Calculated properties

NiCoCu10 (I4/mmm, tetragonal), at the lattice parameters of Ir10CoNi
functional: DFT-r2SCAN
mean NN distance: 2.666 Å
Cu-site bond length averaged over the 12 nearest neighbours: 2.688 Å